Calculated properties

Compound; Space group; System; Method; Result
SnZnAg2S3Te; Cm; +1.5% shear strain between [100] and [010]; r2SCAN; "ΔE vs. the undeformed cell 0.147 meV/atom; τ 0.125 GPa"
ordered Cd0.5Hg0.5S0.5Te0.5; P3m1; +1.5% biaxial strain in the (11-20) plane, other dimensions held; LDA; "ΔE vs. the undeformed cell 4.579 meV/atom; average in-plane stress (tensile positive) 1.642 GPa"